DFT results

V_O near the amorphous-Al$_2$O$_3$/ZnO(11$\bar{2}$0) interface, at a depth of 0.5 Å in amorphous Al$_2$O$_3$ from interface 1 | r2SCAN (remark: one site in one model; shallow levels aren't counted; a lower structure may be missing) | stable charge state q for E$_F$ anywhere in the ZnO band gap: 2 e